DFT results

compound, space group, case, measured, functional, remark, result
Al3RhSn2Y3, No. 189, -, -, HSE06 hybrid DFT, -, formation energy -0.91 eV/atom
Cl4In2RbTl, No. 10, +3.6% (010) biaxial strain, -, r2SCAN meta-GGA, -, volume 34.7 Å³/atom
AlIr2Zn, No. 139, -, -, MS-B86bl, -, volume 13.4 Å³/atom
Zr2VFe3, R-3m, at 4 GPa, -, DFT (PBEsol), -, magnetic moment 0.28 μB/atom
Cs2Se4TlV, No. 121, -2.25% axial strain in the [110] direction, -, r2SCAN meta-GGA, -, "energy relative to the unstrained cell 0.162 meV/atom; uniaxial stress, positive in tension -0.064 GPa"
NbNi3, P63/mmc, -, -, MACE-MPA-0 (machine-learned potential), -, bulk modulus 226 GPa
HfB (hafnium monoboride), No. 63, -, "HfB (phase not stated): band gap 0 eV (a metal, no gap)", HSE06 hybrid DFT, -, calculated band gap 0.00 eV
C4MoSi2V, No. 156, under 4 GPa pressure, -, HSE06 hybrid DFT, without LO-TO splitting, highest zone-center phonon 838 cm-1